| crystal | case | theory | remark | defect segregation energy with respect to bulk CoSi (negative = bound) [eV] |
|---|---|---|---|---|
| diffusion of the Co vacancy along the coincidence interface of B20 CoSi(001) with bcc Ta(110) | matched at 6:15 surface cells, rotated by 1°, Ta strained by 2.7% and -3.2% | RPBE | the same calculation in r2SCAN missed its lab check; an idealized interface; not relaxed in its magnetic state; the interface was relaxed in a higher electronic state | -0.68 |